compound, symmetry, system, method, remark, result
gas-phase dissociative ionization e⁻ + Cu(NEt2) → Cu⁺ + NEt2 + 2 e⁻, -, -, CCSD(T)//ωB97X-D3(BJ), not checked against measurements, thermochemical threshold energy at 0 K 9.99 eV
Si2CN4, Aea2, "yttrium atom occupying a carbon lattice site (YC), at chemical potentials of -5.13 eV (Y) and 0 eV (C) with respect to the elemental reference phases", r2SCAN with HSE06 band edges, the host itself is unstable; the chemical potentials are unsure; not converged with the cell's size; not checked against measurements, formation energy with Fermi level at valence band top (charge +2) 2.21 eV; formation energy with Fermi level at valence band top (charge +1) 3.89 eV; formation energy with Fermi level at valence band top (charge 0) 5.71 eV; formation energy with Fermi level at valence band top (charge -1) 8.45 eV
Ta(NMe2)5 adsorbed on amorphous HfO2 with 6.7 F per nm², -, "coverage 0.84 per nm², intact", ωB97M-V//r2SCAN+rVV10, "not checked against measurements; one small patch, and a learned potential made the glass; the surface is metastable, as it has a lower form; a bond of the surface opens", adsorption energy (negative if bound) -1.96 eV
"O-deficient, Sc-doped monoclinic HfO2 (P21/c), 6.25% of cation sites holding Sc and 1.56% of O sites empty for charge neutrality", -, "on a (111) polar-phase template at 0% epitaxial strain, in its own energetically favored orientation, one Hf30Sc2O63 quasirandom configuration", r2SCAN+rVV10, not checked against measurements; the monoclinic phase is strongly distorted, energy relative to the polar Pca21 film 43.1 meV per formula unit